First-principles data

HSE06 predicts that the Y-vacancy pair (Y_Hf–Va_O) in monoclinic HfO2 in P2_1/c, no. 14 (charge 0, spin 1/2, on the O site with 3 Hf at a mean 2.08 Å, about C1 symmetry, nucleus: O with 3 Hf at 2.05 to 2.11 Å, 2.11 Å from the atom with the most spin) has a principal ¹⁷O hyperfine value (smallest in size) of -2.02 MHz, a principal ¹⁷O hyperfine value (middle in size) of -2.47 MHz, a principal ¹⁷O hyperfine value (largest in size) of -11.9 MHz and a core-polarization part of the isotropic ¹⁷O hyperfine coupling of 1.45 MHz.